Simulation summary

formula  case  theory  remark  initial-state In 1s core-level shift (CLS) from the mean In binding energy in the defect-free film [eV]  defect-induced initial-state shift in the In 1s binding energy of the same atom [eV]
amorphous InGaZnO4 (cooled at 3 K/ps)  In atom (bonded to 6 O; 3.88 Å from the defect) at an O vacancy (charge 0; the missing O was bonded to 1 Ga and 2 Zn; nearest metals Ga at 1.4 Å, Zn at 1.8 Å, Zn at 1.9 Å, Ga at 2.9 Å and Ga at 3.0 Å)  r2SCAN  not checked against measurements; a learned potential made the glass; with the core hole its sign may differ  -0.34  -0.08